Simulation summary

r²SCAN+rVV10 run on BaK2S2 (P-3m1, #164), +0.5% axial strain in the [11-20] direction (remark: doubtful) finished: hole effective mass (harmonic mean over directions) = 2.554 m_0
PW91 run on Co2Fe (C2/m, #12), under biaxial strain of +3% in the (001) plane, other dimensions fixed finished: net spin moment = 1.99 μB per atom
PBE run on CoAuAgPb (R-3m), at 5 GPa finished: unit cell dimension a = 4.620 angstrom, unit-cell parameter c = 22.80 angstrom, mass per unit volume = 13.50 g/cm^3, mean NN distance = 2.765 angstrom, mean Co-site bond distance (CN = 8) = 2.797 angstrom
PBEsol run on VRuSi (F-43m) finished: c44 = 46.78 GPa, Poisson's ratio (Voigt–Reuss–Hill average) = 0.409, aggregate compressional wave velocity VP = 6.162 km s⁻¹, shear sound speed (polycrystalline) = 2.418 km s⁻¹, elastic Debye temperature θD = 330.1 K